Simulation summary

PET-MAD-S 1.6 (machine-learned potential) run on trigonal Ga2AlP2As in P3m1, trigonal, +3.6% biaxial strain parallel to (0001) finished: cell volume per atom = 22.3 Å3/atom
HSE06 run on zinc-blende BeS in F-43m finished: computed VBM–CBM gap = 4.09 eV; vs observed: band gap = 5.5 eV
r²SCAN run on Ti6PtAl2 in P-62m finished: density ρ = 5.892 g/cm³, avg. NN distance rNN = 2.681 angstrom, cell parameter a = 7.514 angstrom, unit cell dimension c = 3.091 angstrom, mean first-shell distance at the Ti site = 2.930 angstrom
N12 run on monoclinic MgTa2O6 (magnesium tantalate) in C2/m, monoclinic (remark: doubtful) finished: reciprocal of the direction-averaged inverse hole effective mass = 2.987 m_e
r²SCAN run on tetragonal YAu2Ga2 in I4/mmm, tetragonal finished: near-Fermi-level density of states (DOS, window half-width ≈ 0.2 eV) = 0.432 states/eV per atom, Drude ħω_p (rms average over x, y and z) = 6.062 eV, intraband plasma frequency ωp (E ∥ ab) = 6.541 eV, unscreened plasma frequency along c = 4.965 eV, ρ × λ (directional average) = 11.41 10⁻¹⁶ Ω m², ab-plane ρ × λ = 9.926 10⁻¹⁶ Ω m²
PBEsol run on ZnGePAs in I212121 finished: formation energy from the elements = -0.16 eV atom⁻¹
PET-OMat-S+D3(BJ) (machine-learned potential) run on triclinic Si3GeTe4I4 in P1, triclinic, -0.75% biaxial strain parallel to (010) finished: cell volume per atom = 34.4 Å3/atom
LDA+SOC run on rhombohedral Zr2V3Al in R-3m, rhombohedral finished: computed VBM–CBM gap = 0.00 eV
PET-OMat-S (machine-learned potential) run on Cu2InAlS4 in I-42m finished: formation energy from the elements = -0.65 eV atom⁻¹
PET-MAD-S 1.6 (machine-learned potential) run on orthorhombic Sr2CuPdAl6 in Amm2, orthorhombic finished: shear modulus (VRH average) = 34.28 GPa, modulus of elasticity (Hill average) = 87.58 GPa, highest Γ-point phonon frequency of the simulation cell = 293.9 cm⁻¹, energy relative to the composition-weighted average of SrPdAl3 and SrCuAl3 in their I4mm forms = 0.974 meV/atom, Poisson's ratio νH in the Hill approximation = 0.277, speed of sound (longitudinal, polycrystalline) = 5.221 km/s
WC run on cubic NbRhGe in F-43m, cubic finished: formation energy from the elements = -0.59 eV atom⁻¹
r²SCAN run on RbIrSe2 in P-3m1 finished: density ρ = 7.385 g/cm³, avg. NN distance rNN = 2.755 angstrom, cell parameter a = 3.880 angstrom, unit cell dimension c = 7.512 angstrom, mean distance between the rubidium site and the 8 closest atoms = 3.490 angstrom